Calculated properties

Crystal; Symmetry; Functional; Rigidity modulus [GPa]; Young's modulus (Y) [GPa]
intermetallic Cu3Ga; Fm-3m; DFT (r2SCAN); 34; 94
NiAuSn2; P-3m1; DFT (r2SCAN); 40; 108
Ag2AsS2; Pc; r2SCAN+rVV10; 14; 39
nickel indium germanide (Ni3InGe2); P6/mmm; DFT (r2SCAN); 67; 175
metamunirite (VNaO3); -; DFT (r2SCAN); 23; 57
magnesium hafnium oxide (MgHf4O9); C2/m; DFT (r2SCAN); 82; 213
Mn5Sn7; I4mm; DFT (r2SCAN); 32; 80
scandium indium oxide (Sc3InO); Pm-3m; r2SCAN+rVV10; 70; 174
Dy2VO5; P21/c; r2SCAN+U; 50; 131
barium zinc oxide (BaZn2O3); Immm; DFT (r2SCAN); 56; 146
FeSO4F; C2/c; r2SCAN+U; 45; 109
intermetallic Ta2Ru; I4/mmm; DFT (PBEsol); 68; 188
NaCrSe2; R-3m; DFT (r2SCAN); 35; 85
ilmenite BiNaO3; R-3; DFT (r2SCAN); 32; 82
ordered KTe0.5S1.5; P21/c; DFT (r2SCAN); 8; 19
As4Te3Se3; R3m; r2SCAN+D4; 21; 51
gallium tantalum nitride (GaTaN2); P63/mmc; DFT (r2SCAN); 195; 481
magnesium iridium oxide (MgIrO4); P2/c; DFT (r2SCAN); 79; 201
Ca4SiP4; P-43n; r2SCAN+rVV10; 40; 98
strontium cobalt nitride (Sr2CoN2); I4/mmm; DFT (r2SCAN); 42; 106
lithium titanium telluride (LiTi3Te6); P-31m; DFT (LDA); 26; 63
zinc blende BiGa; -; r2SCAN+rVV10; 24; 62
intermetallic MgV4Ru5; P4/mmm; DFT (r2SCAN); 106; 273
barium magnesium oxide (Ba2MgO3); C2/c; DFT (r2SCAN); 36; 94
hexagonal MnAs; -; DFT (r2SCAN); 45; 110
zirconium zinc nitride (Zr2ZnN); P63/mmc; DFT (PBEsol); 79; 198
intermetallic CaBi; P63/mmc; r2SCAN+rVV10; 19; 49
intermetallic Sc6Ni5; Immm; DFT (r2SCAN); 40; 106
Mg4HgSe5; R3m; DFT (r2SCAN); 17; 45
niobium silicide (Nb3Si2); P4/mbm; r2SCAN+rVV10; 124; 310
Ca3Li4Ge2N6; C2/m; DFT (r2SCAN); 67; 164
titanium vanadium boride (TiV3B8); P6/mmm; DFT (r2SCAN); 260.8; 600